crystal  space group  system  functional  remark  surface energy γ [J/m²]
orthorhombic TaCuAl(110) surface  Amm2  -  r2SCAN  -  2.4
MnNi4  Cmmm  (311) surface  r2SCAN  -  2.4
Rb3AsS4  I-43m  (411) surface  r2SCAN  may be polar  0.3
defect chalcopyrite zinc gallium telluride(100) surface  -  -  r2SCAN+rVV10  -  0.6
monoclinic SiI$_2$Br(11$\bar{1}$) surface  C2/m  -  r2SCAN+rVV10  -  0.1
C15 TaV$_2$(111) surface  Fd$\bar{3}$m  -  r2SCAN  -  2.9
In2GeI8  C2/m  (110) surface  r2SCAN+rVV10  -  0.1
hexagonal Zr$_2$Fe$_3$Si(10$\bar{1}$3) surface  P6$_3$/mmc  -  r2SCAN  -  2.4
orthorhombic Fe$_{13}$Pt$_3$(211) surface  Amm2  -  r2SCAN  -  2.3
CaSeO4  I41/a  (121) surface  r2SCAN+rVV10  -  0.8
monoclinic Ca$_4$Ni$_2$RhC$_5$(001) surface  C2/m  treated as non-magnetic  r2SCAN  -  0.8
hexagonal Mn$_2$Co$_3$Si(20$\bar{2}$3) surface  P6$_3$/mmc  -  r2SCAN  -  2.2
hexagonal Th$_2$NbB$_6$C$_3$(20$\bar{2}$1) surface  P6/mmm  -  PBEsol  -  2.3
orthorhombic V$_4$Mn$_3$Os(001) surface  Pmmm  -  r2SCAN  -  2.5
CuAu-ordered Ga$_2$SbAs(210) surface  -  -  r2SCAN  -  0.7
monoclinic YScO$_2$(O$_2$)  Cm  (11$\bar{1}$) surface  r2SCAN  -  0.9
monoclinic MnFe$_6$Al$_3$(10$\bar{2}$) surface  P2$_1$/m  -  r2SCAN  -  1.8
tetragonal Ga$_2$SbP(110) surface  I$\bar{4}$2d  -  r2SCAN+rVV10  -  0.8
rhombohedral Fe$_6$Ga(10$\bar{1}$0) surface  R$\bar{3}$m  -  r2SCAN  -  2.4
trigonal Ti$_3$MoGa$_2$(10$\bar{1}$2) surface  P$\bar{3}$m1  -  r2SCAN  -  2.2
orthorhombic Cs$_2$ZrBi$_2$(100) surface  Ibam  -  r2SCAN  -  0.2
tetragonal Fe$_4$CoGa(110) surface  P4/mmm  -  r2SCAN  -  2.0
tetragonal aluminum orthoarsenate(112) surface  I$\bar{4}$  -  r2SCAN  -  1.2
tetragonal AuInI$_4$(100) surface  I$\bar{4}$  -  r2SCAN+rVV10  -  0.1
tetragonal Mg$_3$Ag$_7$Hg$_2$(111) surface  P4/mmm  -  r2SCAN  -  0.8
orthorhombic strontium dihydroxide(201) surface  Pnma  -  r2SCAN  -  0.3
monoclinic Si(PO$_4$)(OH)  P2$_1$/c  (11$\bar{1}$) surface  r2SCAN+rVV10  -  0.8
cubic Mn$_2$Al$_3$(110) surface  P4$_1$32  -  r2SCAN  -  1.5
tetragonal FeIr$_4$(101) surface  I4/m  -  r2SCAN  -  2.9
GaAl2N3  Cm  (101) surface  r2SCAN  -  2.2
MnIrO4  Cmmm  (010) surface  r2SCAN  -  1.1
tetragonal Li$_4$PdAl$_3$(100) surface  P$\bar{4}$m2  -  r2SCAN  -  1.0